1. gas-phase DEA reaction CF2CFCF2 + e⁻ → CF2CFCF + F⁻, parent molecule: pentafluoroallyl radical: r2SCAN-D4//ωB97X-D3(BJ) (remark: not checked against measurements) Eth (thermochemical, 0 K) 1.35 eV
2. Ir on W(110) in pseudomorphic registry: RPBE (remark: the same calculation in r2SCAN+rVV10 missed its lab check on wetting) energy change per atom on transferring metal from its unstrained bulk to monolayer 1 (negative when it wets) -0.64 eV, energy cost per atom of growing monolayer 2 from strain-free bulk metal 0.55 eV, energy cost per atom of growing monolayer 3 from strain-free bulk metal 0.26 eV, change in surface energy on adding the first monolayer, relative to the bulk metal -1.41 J m⁻², adsorption energy per atom of the first monolayer, free-atom reference (positive = exothermic) 7.17 eV, overlayer-to-subsurface energy difference per atom, E_sub − E_surf, for the first ML capped by one substrate layer 0.71 eV
3. reaction Ir(EtCp)(cod)* → Ir(cod)* + (EtCp)* on Ir(111) precovered with 5.0 O per nm², 1.61 nm² cell, cod: 1,5-cyclooctadiene: harmonic transition-state theory on rev-vdW-DF2 (remark: this method missed its lab check on clean surfaces' barriers; the saddle is mainly another motion than the bond's breaking; may be too fast, as any rise to the separated fragments isn't counted) log10 of the rate constant of the forward reaction in s⁻¹ at 200 °C 1.9, log10 of the rate constant of the forward reaction in s⁻¹ at 300 °C 3.9, log10 of the rate constant of the forward reaction in s⁻¹ at 400 °C 5.3
4. coherent, periodic (110) multilayer of perovskite-phase SrTiO3 and SrZrO3, 1 and 1 cation planes in turn, stress-free: r2SCAN+rVV10 (remark: not checked against measurements) total energy relative to the perovskite end members (0.5 SrTiO3 + 0.5 SrZrO3) 99.4 meV per formula unit
5. initially bare α-MoO3(010) slab carrying 10.8 adsorbed HF per nm², 1.29 nm² cell: r2SCAN+rVV10 (remark: a rebuilt layer, which a real surface needn't reach; the slab may be too thin) mean Bader charge of lifted surface Mo bonded to 3 F from the added atoms, before modification 2.80 e, post-modification mean Bader charge, lifted surface Mo bonded to 3 added F 2.99 e
6. alpha-Al2O3 (R-3c), vacancy of O, charge -1, spin 1/2, about C1 symmetry: r2SCAN on HSE06 geometries (remark: this charge is never the stable one) total net spin on aluminum atoms 0.70 electrons, total net spin on oxygen atoms 0.30 electrons
7. hexagonal La2O3, vacancy on the lanthanum sublattice, net spin 1 μB at charge 0 and 0 μB at charge -1, in a metastable form at charge -1: DD-r2SCAN (remark: the same atoms are lower as another defect; such values missed their lab check) vertical photoluminescence energy for electron capture at charge 0 2.89 eV
8. α-cristobalite SiO2(101) at a hydroxyl coverage of 4.9 nm⁻² (one OH per silanol Si), reaction O-H* + SiMe3(NHSiMe3) → O-SiMe2(NHSiMe3)* + CH4 (first ligand exchange), 1.63 nm² cell: r2SCAN+rVV10 (remark: charges from the smooth valence density) Bader charge on the reacting O atom in the transition state -1.53 e, Bader charge on the reacting H atom in the transition state 0.31 e, Bader charge on the reacting Si atom in the transition state 2.87 e, Bader charge on the reacting C atom in the transition state -0.52 e
9. MnP-type RhSi, (011) top surface, current along [100], single crystal with fully diffuse surfaces: r2SCAN + a Boltzmann size-effect model (remark: not checked against measurements; its bulk resistivity comes from a calculation that missed its lab check) resistivity of a 5 nm wide square wire at 295 K 606 micro-ohm cm, resistivity of a 10 nm wide square wire at 295 K 417 micro-ohm cm, resistivity of a 20 nm wide square wire at 295 K 326 micro-ohm cm
10. the gas-phase dissociative ionization e⁻ + Pt(CO)3(PH3) → Pt(CO)3 + PH3⁺ + 2 e⁻: r2SCAN-D4//ωB97X-D3(BJ) (remark: not checked against measurements) Eth (thermochemical, 0 K) 10.42 eV
11. gallium nitride (GaN), complex formed by a vacancy on the nitrogen sublattice and a vacancy on the gallium sublattice, net spin 0 μB at charge 0 and 1 μB at charge -1: HSE06 hybrid DFT acceptor ionization energy (0/1-) 1.54 eV, transition level ε(0/1-) measured down from the CBM 1.67 eV
12. oxygen-vacancy–hydrogen complex near the interface of an amorphous SiO2 film on amorphous InGaZnO4, 0.7 Å into the amorphous InGaZnO4 from interface 2: HSE06 hybrid DFT (remark: one site in one model; not checked against measurements) energy required to remove the H atom to a free neutral atom at fixed defect charge +1 3.06 eV
13. (3 NH2 + 1 NH3) per 4 top Al atoms on AlN(0001), HfCl4 adsorbed, 1.00 nm² cell, gas at 10 Pa: transition-state theory on HSE06-D3(BJ)//r2SCAN+rVV10 (remark: not checked against measurements; the polar slab has an unscreened field) log10(equilibrium coverage) of the molecularly adsorbed species at 250 °C, as a fraction of sites and with reactions neglected 0.0
14. decomposition of adsorbed SiIN(C(CH3)(NCH(CH3)2))(CH(CH3)2) to adsorbed SiN(C(CH3)(NCH(CH3)2))(CH(CH3)2) and an adsorbed iodine atom on the Ni/Si-terminated (111) surface of NiSi: rev-vdW-DF2 (remark: this method missed its lab check; the surface itself rearranges; the saddle has no imaginary mode on a rigid slab) activation energy (Ea) relative to the adsorbed reactant state 0.10 eV
15. one Mg atom incorporated in the a-SiC:H network with 42% H, charge 0, mean over cells: r2SCAN+rVV10 on r2SCAN geometries (remark: not checked against measurements; the glass is a bond-switching model) Em (10 Å, from lowest-energy site) 2.43 eV
16. polar orthorhombic (Pca21) Hf0.5Zr0.5O2 with La on 3.12% of the cation sites and F on 1.56% of the anion sites, stress-free, one quasi-random Zr16Hf15LaO63F cell, single domain, axis 1 the long one and 3 along the polarization as counted from fluorite: r2SCAN+rVV10 (remark: not checked against measurements) elastic stiffness C11 374 GPa, elastic stiffness C22 393 GPa, elastic stiffness C33 376 GPa, elastic stiffness C23 131 GPa, elastic stiffness C13 111 GPa, elastic stiffness C12 149 GPa
17. elementary step C2H6* → C2H5* + H* over the silicon-terminated (021) facet of C49-phase TiSi2 (axis convention a < c < b): rev-vdW-DF2 (remark: not checked against measurements) ΔEr (each adsorbed species calculated separately) -0.53 eV
18. gas-phase dissociation LaCl3(NHMe2)⁻ → LaCl2(NHMe2)⁻ + Cl: ωB97M-V//ωB97X-D3(BJ) (remark: not checked against measurements) dissociation energy at 0 K 5.58 eV
19. Si–N bond cleavage by aqueous OH⁻ in the silicon nitride cluster model Si(NHSiH3)(NH2)2-NHSiH3, 3 further explicit waters, etchant at 1 mol/L, associative path: PBE0-D3(BJ)/SMD//B3LYP-D4 (remark: this method missed its lab check) G(reactant complex) − G(separated reactants) at 25 °C 25.9 kJ mol⁻¹, ΔG‡(TS1) vs. separated reactants (Si–O formation, 25 °C) 61.6 kJ mol⁻¹, Gibbs free energy at 25 °C of adduct intermediate Int1 referenced to the infinitely separated reactants 34.6 kJ mol⁻¹, G(TS2) − G(separated reactants) for H transfer at 25 °C 57.1 kJ mol⁻¹, free energy of intermediate 2 (an adduct) with respect to the isolated reactants at 25 °C 56.3 kJ mol⁻¹, free energy of the product complex with respect to the isolated reactants at 25 °C -12.7 kJ mol⁻¹
20. low-density a-InGaZnO4 (ρ = 4.75 g/cm³), Zn atom (neighbours O at 1.84, 1.90 and 1.95 Å; nearest metal In at 2.89 Å; 2.28 Å from the defect) at an O vacancy (charge +2; the missing O was bonded to 1 In, 1 Ga and 1 Zn; nearest metals Zn at 2.3 Å, In at 3.3 Å, Ga at 3.3 Å and In at 3.6 Å): r2SCAN ΔSCF (remark: not checked against measurements; a learned potential made the glass; without the cell's charged background, about 0.2 eV higher per unit of positive charge) EB(Zn 2p) − ⟨EB(Zn 2p, defect-free film)⟩ 0.65 eV
21. Si, complex formed by a carbon interstitial defect and substitutional bismuth, charge +1, Cs symmetry: RPBE at r2SCAN's lattice average C–Si bond length (2 bonds of the defect C, 64-site supercell, single k-point) 1.760 Å
22. 4H-SiC (P63mc), Zn migration by the interstitial mechanism, path: the lowest for long-range travel within one plane, charge +2: HSE06 hybrid DFT (remark: not checked against measurements) E_mig 1.38 eV, pressure derivative of the migration barrier, dE_m/dP 1.1 Å³, slope of migration energy vs. tensile biaxial strain in the (001) plane 102 meV/%, (∂Em/∂ε)_min over orientations, uniaxial stress along [100], tension positive 24 meV/%, upper limit over orientations of the slope of hopping barrier versus tensile strain, uniaxial loading along [100] 68 meV/%
23. an O vacancy near the interface of amorphous Al2O3 on amorphous InGaZn4O7, 6.7 Å into the amorphous InGaZn4O7 from interface 2, total charge 0, reaction: the O vacancy + H2 → 2 H on its cations: HSE06 hybrid DFT (remark: one path at one site in one model; not checked against measurements) Ea (forward) 0.82 eV
24. the aqueous cleavage of the Ga-O bond of Ga(OH)2(H2O)-OSn(OH)3 (a cluster model of an oxide of In, Ga, Zn or Sn, such as IGZO or ITO) by F⁻, 3 further explicit waters, etchant at 1 mol/L, a path on which the metal first binds the new group: r2SCAN-D4/SMD//B3LYP-D4 (remark: this method missed its lab check; the change with temperature is unreliable; the metal has fewer neighbors than in many solids, so may react far more easily than its film; the metal may hold too few waters; ωB97M-V's barriers on metals are below measured ones; forms with a further bridge, which can be much lower, were left out) per-bond log10 TST rate (rate in s⁻¹) for 1 M etchant at T = 80 °C 9.4
25. RhCl(PF3)2 adsorbed on Rh(111) with an Si precoverage of 10.2 nm⁻², 1.57 nm² cell: rev-vdW-DF2 (remark: this method missed its lab check on clean surfaces; an adsorbed state may be short-lived; it may split as it lands) adsorption energy E_ads (negative = bound) -3.83 eV
26. tetragonal HfO2 (P42/nmc) doped with nitrogen on 3.12% of the anion sites, charge-balanced by oxygen vacancies on 1.56% of the O sites, clamped to the polar phase's (001) plane at +2% biaxial strain, in its own lowest orientation, Hf32O61N2 cell: DFT-LDA (remark: not checked against measurements; the tetragonal cell is distorted, and is tetragonal only on average) mean electronic dielectric constant 5.20
27. gas-phase reaction SbH2(NEt2) → SbH3 + EtN=CHMe: transition-state theory on PBE0-D3(BJ) (remark: not checked against measurements) log10 of the high-pressure-limit rate constant in s⁻¹ at 200 °C -14.6, log10 of the high-pressure-limit rate constant in s⁻¹ at 300 °C -9.7, log10 of the high-pressure-limit rate constant in s⁻¹ at 400 °C -6.2
28. interfacial Si in the Mo(110)/SiO2(0001) coincidence interface (crystalline SiO2, α-quartz structure, O-terminated), substituting on the most compressed Mo site, one solute atom per 1.19 nm², matched at 17:6 surface cells, rotated by 4.7°, SiO2 strained by -0.9% and -4.3%: r2SCAN meta-GGA (remark: not checked against measurements; an idealized interface, with no sites tried inside the SiO2; the partner has distorted) E_seg relative to a substitutional site in bulk Mo (negative if bound) 0.09 eV
29. HCOO adsorbed on the Ru(0001) surface with 1.9 preadsorbed EtCp ligands per nm², 1.59 nm² cell: r2SCAN+rVV10//rev-vdW-DF2 (remark: the same calculation in rev-vdW-DF2 missed its lab check on clean surfaces) ΔEf (vs. H2O(g), CH4(g), H2(g)) 0.54 eV
30. cyclo[CH(SiH)CHCHCHCH]* on Si-terminated Mo3Si(110): rev-vdW-DF2 (remark: this method missed its lab check; some starts fell apart, so it may be short-lived) ΔEf (vs. SiH4(g), CH4(g), H2(g)) 4.70 eV
31. H-atom loss on electron ionization of gaseous SnH(NH2) (products: Sn(NH2)⁺ + H + 2 e⁻): ωB97M-V//ωB97X-D3(BJ) (remark: not checked against measurements) Eth (thermochemical, 0 K) 9.28 eV
32. BaAg5 (P6/mmm): r2SCAN with spin–orbit coupling (remark: not checked against measurements) G/A (ballistic) across (0001) 0.671 ×10¹⁵ S/m², G/A (ballistic) across (10-10) 0.386 ×10¹⁵ S/m², G/A (ballistic) across (11-20) 0.407 ×10¹⁵ S/m², G/A (ballistic) across (10-11) 0.587 ×10¹⁵ S/m², ⟨G/A⟩ in the ballistic limit, averaged over all plane normals 0.509 ×10¹⁵ S/m²